compound & space group & functional & frequency of the most intense IR-active phonon [cm^-1] & integrated intensity of the strongest infrared absorption band [km/mol] & total integrated IR intensity [km/mol] & maximum polar LO phonon wavenumber [cm^-1] \\
\hline
LaAg2InF8 & P2/m & DFT (r2SCAN) & 270 & 575 & 2812 & 434 \\
Y$_{3}$AsS$_{6}$ & Cmc2$_{1}$, No. 36 & DFT (r2SCAN) & 202 & 638 & 4974 & 375 \\
thallium lead iodide & Cmcm, No. 63 & r2SCAN+rVV10 and r2SCAN & 60 & 160 & 601 & 118 \\
Ca$_{2}$BiF & P2$_{1}$/c, No. 14 & r2SCAN+rVV10 and r2SCAN & 281 & 256 & 1525 & 370 \\
pyrochlore Lu$_{2}$V$_{2}$O$_{7}$ & - & PBEsol+U & 370 & 7182 & 18863 & 683 \\
BaSnOTe & Pnma, No. 62 & r2SCAN+rVV10 and r2SCAN & 535 & 541 & 2273 & 576 \\
CsMnP & P4/nmm, No. 129 & r2SCAN+rVV10 and HSE06 & 274 & 619 & 733 & 318 \\
EuAl2Se4 & Cccm & r2SCAN+rVV10 and HSE06 & 325 & 660 & 2027 & 413 \\
Sr2PrSbO6 & P21/c & DFT (r2SCAN) & 354 & 975 & 7985 & 689 \\
NaErP$_{2}$S$_{6}$ & P$\bar{1}$, No. 2 & DFT (r2SCAN) & 604 & 966 & 2814 & 639 \\
MgZnCo$_{4}$S$_{8}$ & F$\bar{4}$3m, No. 216 & DFT (r2SCAN) & 429 & 320 & 1168 & 431 \\
Sr3Fe2(SeO3)6 & R-3c & r2SCAN+U and HSE06 & 655 & 3030 & 18204 & 868 \\
barium peroxide & Pnma, No. 62 & DFT (r2SCAN) & 138 & 210 & 930 & 931 \\
Ca12Al14O33 & I-4 & DFT (r2SCAN) & 838 & 3837 & 35477 & 935 \\
CoZr6Cl15 & Im-3m & DFT (r2SCAN) & 184 & 3814 & 6564 & 345 \\
Hg$_{2}$CdS$_{3}$ & Cmc2$_{1}$, No. 36 & r2SCAN+rVV10 and r2SCAN & 189 & 701 & 2123 & 296 \\
NaBa$_{3}$IrO$_{6}$ & R$\bar{3}$c, No. 167 & PBEsol+U & 515 & 1625 & 8222 & 579 \\
InO & I4/mmm & DFT (r2SCAN) & 362 & 923 & 1384 & 523 \\
ytterbium ruthenate pyrochlore & - & PBEsol+U & 588 & 5070 & 10875 & 694 \\
Mg$_{5}$Te$_{4}$Se & P3m1, No. 156 & r2SCAN+rVV10 and r2SCAN & 250 & 1085 & 2695 & 319 \\
C$_{4}$H$_{8}$N$_{2}$O$_{6}$U & C2/c, No. 15 & r2SCAN+rVV10 and r2SCAN & 3407 & 1213 & 7599 & 3422 \\
MnAl$_{2}$WO$_{8}$ & Cmmm, No. 65 & r2SCAN+U and HSE06 & 574 & 3707 & 16011 & 892 \\
Na2W2O7 & Cmc21 & DFT (r2SCAN) & 75 & 3011 & 15465 & 973 \\
Bi$_{2}$CuScS$_{5}$ & Cmc2$_{1}$, No. 36 & DFT (r2SCAN) & 198 & 1641 & 4645 & 335 \\
AgC$_{2}$O$_{2}$ & P2$_{1}$/c, No. 14 & r2SCAN+rVV10 and r2SCAN & 1481 & 1895 & 4309 & 1622 \\
strontium gallium tantalate & I4/m, No. 87 & DFT (r2SCAN) & 241 & 3290 & 10307 & 754 \\
germanium monoxide & Pca2$_{1}$, No. 29 & r2SCAN+rVV10 and r2SCAN & 442 & 463 & 1620 & 657 \\
AgAlTeS & I2$_{1}$2$_{1}$2$_{1}$, No. 24 & r2SCAN+rVV10 and r2SCAN & 422 & 339 & 1294 & 455 \\
BeCN$_{2}$ & Cm, No. 8 & r2SCAN+rVV10 and r2SCAN & 948 & 1662 & 4794 & 1748 \\
K4CdAs2 & R-3m & r2SCAN+rVV10 and r2SCAN & 261 & 234 & 717 & 276 \\
Sc$_{2}$Zr$_{2}$O$_{7}$ & C2/m, No. 12 & DFT (r2SCAN) & 488 & 2285 & 13085 & 988 \\
SrGe$_{2}$P$_{2}$ & P4$_{2}$mc, No. 105 & DFT (r2SCAN) & 353 & 299 & 1707 & 380 \\